First-principles data

formula, symmetry, case, functional, result
L12 VCo3, -, "ruthenium-for-vanadium substitution, 1 in every 8 substituted", hybrid DFT (HSE06), density of states within about 0.4 eV of the Fermi energy 0.558 states/eV per atom
tetragonal LaCu4AsP2, P4/nmm, -, SOGGA, density of states within about 0.4 eV of the Fermi energy 0.190 states/eV per atom
monoclinic Ni7Al3, C2/m, "neutral aluminum vacancy (next to 2 Al and 10 Ni), cell size N_atoms = 30", HSE12s, density of states within about 0.4 eV of the Fermi energy 0.488 states/eV per atom
rhombohedral Zr3NbTe8, R-3m, "aluminum-for-niobium substitution, 1 in every 4 substituted", rVV10, density of states within about 0.4 eV of the Fermi energy 0.477 states/eV per atom
orthorhombic La3Ag2, Fmmm, -, DFT (LDA), density of states within about 0.4 eV of the Fermi energy 1.246 states/eV per atom
TiNb15, Pm-3m, -, DFT (r2SCAN), density of states within about 0.4 eV of the Fermi energy 1.416 states/eV per atom
orthorhombic MoIr2Co, Amm2, -, hybrid DFT (HSE06), density of states within about 0.4 eV of the Fermi energy 0.391 states/eV per atom; spin polarization P close to the Fermi level 22.48 %; max. atomic spin moment ms 2.070 Bohr magnetons
hexagonal Mg6PtGa2, P-62m, "copper-for-platinum substitution, dopant: Cu, 16.7%", DFT (r2SCAN), density of states within about 0.4 eV of the Fermi energy 0.331 states/eV per atom
fcc palladium, -, "substitutional germanium atom, 1 in every 27 substituted", DFT-PBEsol, density of states within about 0.4 eV of the Fermi energy 1.487 states/eV per atom
monoclinic Sr3Au4Al2, C2/m, "platinum-for-gold substitution (3-fold site), 1 in every 12 substituted", DFT (r2SCAN), density of states within about 0.4 eV of the Fermi energy 0.515 states/eV per atom
La2PtSe, P63/mmc, "neutral Se vacancy, 32-atom cell", DFT (r2SCAN), density of states within about 0.4 eV of the Fermi energy 0.692 states/eV per atom
hexagonal Nb3S4, P6_3/m, "tin-for-niobium substitution, 1 in every 12 substituted", DFT-PBEsol, density of states within about 0.4 eV of the Fermi energy 0.396 states/eV per atom